Calculated properties

Within hybrid DFT (HSE06), a N-site vacancy neighboring Mn incorporated on the Ga sublattice (V(N)–Mn(Ga)) in wurtzite GaN in P6_3mc, hexagonal (charge +1, spin 2, about Cs symmetry, nucleus: Ga with 3 N at 1.93 to 1.95 Å, 3.26 Å from the atom with the most spin, mean of 2 alike) (remark: the isotropic part lacks core polarization) is found to have a principal ⁶⁹Ga hyperfine value (smallest in size) of 12.5 MHz, a principal ⁶⁹Ga hyperfine value (middle in size) of 13.0 MHz and a principal ⁶⁹Ga hyperfine value (largest in size) of 16.5 MHz.